Computed values

the (11-20) ordered InGa0.5Al0.5O3 surface [R-3, no. 148] (slab thickness = 10.5 Å) was studied in DFT (PBEsol), where its E_surf equals 1.03 J m-2.
Within DFT (PBEsol), the (010) Hf1 O4 Si1 surface [Cmmm, no. 65] (slab thickness = 9.8 Å) is found to have an E_surf of 1.52 J m-2.
the (11-20) Cu1 In1 Ni1 surface [P3m1, no. 156] (slab thickness = 6.3 Å) was studied in DFT (PBE) (remark: doubtful: it includes the strain energy of another functional's geometry), where its E_surf equals 1.09 J m-2.
Within DFT (PBE), the (10-10) In1 O3 Sc1 surface [P63/mmc, no. 194] (slab thickness = 9.0 Å) is found to have an E_surf of 1.02 J m-2.
the (11-20) Pd1 Se1 surface [P63/mmc, no. 194] (slab thickness = 5.7 Å) was studied in r2SCAN meta-GGA (remark: doubtful: it includes the strain energy of another functional's geometry), where its E_surf equals 0.56 J m-2.
Within DFT (PBE), the (111) In1 Ni3 surface [Pm-3m, no. 221] (slab thickness = 8.6 Å) is found to have an E_surf of 1.25 J m-2.
Within DFT (PBEsol), the (11-20) surface of WC-type NbN [P-6m2] (7.4 Å film) is found to have an E_surf of 3.21 J m-2.
the (010) ordered Ga0.25Al0.75P0.25Sb0.75 surface [Cm, no. 8] (slab thickness = 4.2 Å) was studied in DFT (PBEsol), where its E_surf equals 0.53 J m-2.
The (100) surface of VWC [Pmn21] (4.4 Å film) was studied in PET-OMat-S (machine-learned potential), where its E_surf equals 3.30 J m-2.
the (11-20) Ba1 C1 Cd2 Te1 surface [P3m1, no. 156] (slab thickness = 6.6 Å) was studied in DFT (PBE), where its E_surf equals 0.34 J m-2.
the (11-20) ordered In0.2Ga0.8As surface [R3m, no. 160] (slab thickness = 8.3 Å) was studied in MACE-MPA-0 (machine-learned potential), where its E_surf equals 0.50 J m-2.
Within PET-OMat-S (machine-learned potential), the (11-20) Al1 As3 Ga2 surface [P3m1, no. 156] (slab thickness = 8.0 Å) is found to have an E_surf of 0.60 J m-2.